Calculated properties

Crystal; Space group; Case; Functional; Theoretical VBM–CBM gap [eV]
ordered Mg0.75Hg0.25Te; P-43m; under uniaxial strain of -1.5% in the [001] direction; DFT (PBEsol); 1.13
ScPt5Si; P4/mmm; -; HSE06 hybrid DFT; 0.00
In3P2Bi; I-4m2; -; DFT (PBEsol); 0.00
K2NaH3F6; C2/m; -; HSE06 hybrid DFT; 8.84